According to MACE-MPA-0 (machine-learned potential), Mn9Fe3Co2Ge2 (space group Pm) has a shear modulus (VRH average) of 61.92 GPa, an isotropic Young's modulus in the Voigt–Reuss–Hill (VRH) scheme of 158.5 GPa, a highest zone-center phonon frequency of the computed cell of 266.6 cm^-1, a formation energy referenced to the R-3m phases of Fe6CoGe and Mn6CoGe of 22.98 meV per atom, a Poisson's ratio (Voigt–Reuss–Hill average) of 0.280 and a vL (polycrystal) of 4.987 km/s.

According to MACE-MPA-0 (machine-learned potential), Mn4Ru8Sb3As (space group Pm-3m) has a shear modulus (VRH average) of 77.43 GPa, an isotropic Young's modulus in the Voigt–Reuss–Hill (VRH) scheme of 207.7 GPa, a highest zone-center phonon frequency of the computed cell of 230.3 cm^-1, a formation energy referenced to the Fm-3m phases of MnRu2Sb and MnRu2As of 3.159 meV per atom, a Poisson's ratio (Voigt–Reuss–Hill average) of 0.341 and a vL (polycrystal) of 5.583 km/s.

According to SevenNet-l3i5 (machine-learned potential), orthorhombic Mn2SeSO8 (space group Amm2) has a shear modulus (VRH average) of 27.81 GPa, an isotropic Young's modulus in the Voigt–Reuss–Hill (VRH) scheme of 71.08 GPa, a highest zone-center phonon frequency of the computed cell of 1097 cm^-1, a formation energy referenced to the Cmcm phases of MnSO4 and MnSeO4 of 3.628 meV per atom, a Poisson's ratio (Voigt–Reuss–Hill average) of 0.278 and a vL (polycrystal) of 4.992 km/s.

At the PET-MAD-S 1.6+D3(BJ) (machine-learned potential) level, rhombohedral InGa3BP5 (space group R3m) shows a shear modulus (VRH average) of 49.96 GPa, an isotropic Young's modulus in the Voigt–Reuss–Hill (VRH) scheme of 126.2 GPa, an elastic stiffness coefficient c11 of 154.2 GPa, an elastic stiffness coefficient c12 of 54.78 GPa, an elastic stiffness coefficient c13 of 45.30 GPa and an elastic stiffness coefficient c33 of 202.4 GPa.